Simulation summary

Formula, Method, Energy from the start [eV]
"Si: the Si(001) surface with 6 O added, structure 6d1ec9", PBEsol, -7.28